amorphous-phase InGaZnO4, O atom (neighbours Ga at 2.05 Å (which has 6 O), In at 2.11 Å (6 O), In at 2.15 Å (3 O), In at 2.25 Å (5 O); 2.14 Å from the defect) at an O vacancy (charge 0; the missing O was bonded to 3 In and 1 Ga; nearest metals In at 1.7 Å, In at 2.2 Å, Ga at 2.2 Å, In at 2.3 Å and Ga at 3.5 Å) / LAK with a full core hole on r2SCAN geometries (remark: such values missed their lab check; a learned potential made the glass; it may ionize in a larger cell) / shift in the O K-edge absorption threshold with respect to the same atom without the defect -0.12 eV / shift in the center of gravity of the O K-edge absorption relative to the same atom without the defect -0.21 eV
amorphous phase of In-Ga-Zn-O with 2:1:2 cation stoichiometry, Zn atom (bonded to 3 O at 1.86 to 1.89 Å), defect-free, melt-quenched sample 1 / DFT (r2SCAN) (remark: such values missed their lab check; a learned potential made the glass) / electric quadrupole interaction constant C_Q(⁶⁷Zn) 56.0 MHz / η (EFG) 0.14
elementary step SiF4* → SiF3* + F* on the Ni-terminated (100) surface of δ-Ni2Si (axes b < a < c) / rev-vdW-DF2 (remark: not checked against measurements) / reaction energy with each species adsorbed separately -0.18 eV
CH3OH_ads → CH2OH_ads + H_ads step on the Ru/Si-terminated surface of CsCl-type RuSi(110) / rev-vdW-DF2 (remark: this method missed its lab check) / reaction barrier measured from the adsorbed reactant 1.13 eV / transition-state energy relative to the gas-phase reactant 0.54 eV
cyclo[CCH(O)CH2CH2CCHCH2CH2]* on Rh(111) / r2SCAN+rVV10//rev-vdW-DF2 (remark: the same calculation in rev-vdW-DF2 missed its lab check; the slab's lower magnetic state isn't used) / formation energy referenced to gas-phase H2O, CH4 and H2 7.79 eV
Ru(C6H6)(tmm) adsorbed on Ru(0001), tmm: trimethylenemethane / optB88-vdW//rev-vdW-DF2 (remark: the same calculation in rev-vdW-DF2 missed its lab check on binding energies) / Gibbs free energy change on adsorption (harmonic) at 200 °C and 10 Pa -0.42 eV / Gibbs free energy change on adsorption (harmonic) at 300 °C and 10 Pa -0.17 eV / Gibbs free energy change on adsorption (harmonic) at 400 °C and 10 Pa 0.08 eV
amorphous Si3N4 surface with 4.3 NH2 nm⁻² and 4.3 NH nm⁻², reaction [C5H7O2]* + Mo(PhEt)2 → [C5H7O2]Mo(PhEt)* + PhEt (Mo(PhEt)2 = bis(ethylbenzene)molybdenum) at a full inhibitor layer of acetylacetone (enol) (bound by Hacac + NH2* → C5H7O2* + NH3; 3.4 per nm²), in-plane cell area 1.16 nm² / rev-vdW-DF2//r2SCAN+rVV10 (remark: not checked against measurements; its edge-sharing tetrahedra may be unusually reactive; its electronic state is in doubt; one patch of a glass that a learned potential made; the slab has a lower form) / reaction energy between isolated reactants and isolated products 1.32 eV
bare TiN(100) slab, reaction SiMe(NMe2)3 → SiMe(NMe2)2* + NMe2* (SiMe(NMe2)3 = tris(dimethylamino)(methyl)silane), in-plane cell area 1.16 nm² / optB88-vdW//r2SCAN+rVV10 (remark: r2SCAN+rVV10 missed its lab check on barriers) / activation energy Ea referenced to the adsorbed state 0.59 eV / apparent barrier (transition state vs. separated reactants) -0.66 eV
stepwise complex formation [ZnCl3(H2O)]⁻ + Cl⁻ ⇌ [ZnCl4]²⁻ + H2O in water / PBE0-D3(BJ)/SMD//B3LYP-D4 with no outer waters (remark: the same calculation in ωB97M-V/SMD missed its lab check; the method's mean absolute error on like measurements is 8.8 log units) / lg K for complex formation at 25 °C 5.4
180° domain wall on the (10-10) plane in wurtzite Al0.417Ga0.583N, IDB* zigzag inversion boundary, a single random decoration of 216 lattice sites / PBEsol on r2SCAN+rVV10 geometries (remark: not checked against measurements) / domain wall energy 300 mJ/m² / mean DW migration barrier, planar wall, per step 525 mJ/m²
wurtzite AlN (P63mc), O on N's site next to interstitial H, charge 0 / DFT (r2SCAN) (remark: such values missed their lab check, which had only other elements) / Al 2p ΔBE (initial state, defective minus perfect crystal, 2-atom average at 1.5 Å from the defect center) 0.46 eV / Al 2p ΔBE (initial state, defective minus perfect crystal, 2-atom average at 2.6 Å from the defect center) 0.47 eV / initial-state Al 2p core-level binding-energy shift relative to the perfect crystal (single atom 2.7 Å from the defect center, lower value of the 2 inequivalent sites at that distance) -0.04 eV / Al 2p BE shift vs. defect-free bulk in the initial-state approximation (single atom 2.7 Å from the defect centre, higher-valued of 2 environments at this distance) 0.03 eV / Al 2p ΔBE (initial state, defective minus perfect crystal, 2-atom average at 3.6 Å from the defect center) -0.01 eV / initial-state Al 2p core-level binding energy shift relative to the pristine crystal for an atom 4.2 Å from the defect center -0.18 eV
the third transition state in the aqueous cleavage of the Si-N bond of Si(NHSiH3)(NH2)2-NHSiH3 (a cluster model of silicon nitride) by HF, 3 further explicit waters, etchant at 1 mol/L, associative path; at this point: H transfer / B3LYP-D4/C-PCM / Si-N bond distance (bond to the leaving group) 2.011 Å / imaginary frequency (absolute value) 355 cm⁻¹
Si(100)-(2×1):H with one H per dimer atom, reaction Si-H* + Si2Cl6 → Si-Cl* + SiH(SiCl3)Cl2, in-plane cell area 1.18 nm² / ωB97M-V//r2SCAN+rVV10 (remark: not checked against measurements) / ΔEr for forming the adsorbed products from the non-interacting reactants -0.49 eV / reaction energy between isolated reactants and isolated products 0.01 eV / energy cost of desorbing the volatile by-product 0.50 eV
gas-phase reaction BMe2(OEt) → BHMe2 + MeCHO / r2SCAN-D4//PBE0-D3(BJ) (remark: not checked against measurements) / ΔH_rxn at 298 K 208.5 kJ mol⁻¹
ordered In0.75Al0.25As (P-43m), zinc interstitial, ordered alloy / r2SCAN+rVV10 / QTAIM charge of the Zn atom with the defect in the +2 charge state 0.62 e
gaseous ZrEtCl2, name: dichloro(ethyl)zirconium / PBE0-D3(BJ)//ωB97X-D3(BJ) (remark: not checked against measurements; a ground state's spin is unsure) / adiabatic electron affinity (rearranged anion) 0.88 eV / vertical detachment energy of the rearranged anion 1.05 eV
N2 molecule at an interstitial site in amorphous InGaZnO with an In:Ga:Zn ratio of 3:1:1, EC − EF = 0 eV, reference: N2(g) / DD-PBE0 (remark: a learned potential made the glass; not checked against measurements; without dispersion) / site-to-site spread (1σ) in formation energy next to voids for charge state 0 0.44 eV
amorphous Al2O3 with 7.2 OH per nm², inhibitor layer of isopropanol (bound by iPrOH + OH* → C3H7O* + H2O), 1.11 nm² cell / ωB97M-V//r2SCAN+rVV10 (remark: r2SCAN+rVV10 missed its lab check on layers' densities and losses; one patch of a glass that a learned potential made; the slab has a lower form) / saturation coverage θ_sat (filled until no sites remain or further molecules gain over 0.6 eV less than the first) 3.6 molecules per nm²
gaseous Rh(SiCl3)(CO)2 / ωB97X-D3(BJ) / permanent dipole moment 1.31 D
amorphous phase of In-Ga-Zn-O with 1:3:2 cation stoichiometry, Zn atom (bonded to 4 O at 1.89 to 2.07 Å), defect-free, melt-quenched sample 7 / r2SCAN with semicore states (remark: such values missed their lab check; a learned potential made the glass) / electric quadrupole interaction constant C_Q(⁶⁷Zn) -19.2 MHz
free-standing Hf0.5Zr0.5O2 slab (parent phase: polar orthorhombic Pca21, orientation: (001), cation layers: 6), polar axis c, Hf and Zr in alternate planes, with 2 × (F⁻ added on the positive face and O replaced by F on the negative face) per 26 Å² cell, faces named by its polarization as cut / one-shot HSE06 on r2SCAN+rVV10 orbitals and geometries (remark: not checked against measurements; the film left that phase as it relaxed, and what it became depends on the search; rough, as the bare film leaves this phase) / E(modified film + released H2O) − E(bare film + consumed HF), per pair of charges added to the faces -2.826 eV
acetylacetone (enol) adsorbed on W(110), with half a layer of O in threefold hollows (2×1), molecular adsorption, coverage 0.88 nm⁻² / r2SCAN+rVV10 (remark: not checked against measurements) / adsorption energy E_ads (negative = exothermic) -1.18 eV
hydroxylated α-cristobalite SiO2(101) with 4.9 single silanols per nm², reaction O-H* + B2H6 → O-B2H5* + H2 (first ligand exchange), in-plane supercell area 1.63 nm² / ωB97M-V//r2SCAN+rVV10 (remark: not checked against measurements) / E_ads of the unreacted molecule (negative = bound) -0.30 eV / E_rxn at the most stable site found (separated products vs. separated reactants) -0.80 eV
vitreous GeO2, reaction Ge-O + H2O → Ge-OH + H-O of one molecule with one Ge-O bond, scission of a representative 1.75 Å bond, with 4 O around the attacked germanium and 2 Ge subtending 132° at the leaving oxygen / r2SCAN+rVV10 (remark: barely checked against measurements; a learned potential made the glass; probably about 0.2 eV too low, to judge by coupled cluster on molecules; the attacked bond doesn't fully break) / TS energy (relative to the isolated molecule and bare glass) 0.65 eV
the gas-phase ion-pair formation e⁻ + SiF3(NEtMe) → SiF2(NEtMe)⁺ + F⁻ + e⁻ / PBE0-D3(BJ)//ωB97X-D3(BJ) (remark: not checked against measurements) / 0 K thermochemical threshold energy 10.60 eV
Nb(110) with 7.3 F/nm² on the terrace, etch step *NbF2 + *F → NbF3(g) (the Nb is an adatom, and takes F from the terrace), 1.23 nm² slab cell / RPBE//r2SCAN+rVV10 (remark: not checked against measurements; a structure isn't fully relaxed; the open-shell product is less sure) / desorption energy of the gaseous product from its lowest adsorbed form found 2.09 eV
hydroxylated (-111) face of monoclinic-phase HfO2 bearing 2.3 terminal and 2.3 bridging OH groups per square nanometer, surface O atom (bonded to Hf, and to Hf of the adsorbate; accepting an H bond from O; level with the adsorbate-free surface's top heavy atom) beside the adsorbed product of the step O-H* + HfCp2Cl2 → O-Hf(C5H5)2Cl* + HCl, surface coverage 0.76 nm⁻² / r2SCAN on r2SCAN+rVV10 geometries (remark: the product may have lower forms) / Bader effective charge of oxygen in the ground state -1.24 e / final-state partial charge on O from Bader analysis, including the charge of the core hole -0.76 e
bilayer H-MoTe2 at 0° twist with one layer sliding from the AbA BcB to the AbA CaC configuration, under +1% biaxial strain, stacking listed bottom to top, anions in uppercase / optB86b-vdW (remark: the same calculation in r2SCAN+rVV10 missed its lab check; sensitive to the choice of valence shells) / shear soliton width (Frenkel-Kontorova model) 3.13 nm
4H-SiC, oxygen interstitial paired with a native carbon interstitial, 4H polytype, charge +2, on the C site with 4 Si at 1.88 to 1.90 Å, atom: O with 1 C at 1.47 Å and 2 Si at 1.67 to 1.73 Å, part of the defect / PBEsol ΔSCF on r2SCAN geometries (remark: such values missed their lab check) / O 1s BE shift referenced to the oxygen-on-carbon defect with charge +2 0.14 eV
clean c-TaN(100) with a distorted structure, N atom (in C3H10NSi; bonded to H and Si, and to Ta of the surface) of reacted SiMe3(NHSiMe3) (split into C3H10NSi (on Ta) and C3H9Si (on Ta)), surface coverage 0.65 nm⁻² / RPBE ΔSCF on r2SCAN+rVV10 geometries (remark: its lab check passed, but had no case like this; the thin slab distorts; the surface is metastable, as it has a lower form; the slab is probably too thin, so it may be 0.4 eV off; other products may be lower) / N 1s binding energy (referenced to the Fermi level, calibrated to one measured line) 397.26 eV / EB(N 1s) − EB(substrate N 1s) -1.19 eV
V-on-Mo substitutional defect in freestanding 1L-MoS2 (2H, biaxial strain ε = +4%) / hybrid DFT (HSE06) (remark: a hybrid suits the metal reservoir poorly; not checked against measurements) / formation energy in the neutral charge state with bulk bcc V and bcc Mo as references 0.06 eV
gas-phase reaction In(SiH3)Cl2 → InCl2 + SiH3 / a collision-limit estimate on ωB97M(2)//PBE0-D3(BJ) (remark: not checked against measurements) / upper-limit estimate of log10(k∞ / s⁻¹) at T = 200 °C -10.4 / upper-limit estimate of log10(k∞ / s⁻¹) at T = 300 °C -5.4 / upper-limit estimate of log10(k∞ / s⁻¹) at T = 400 °C -1.9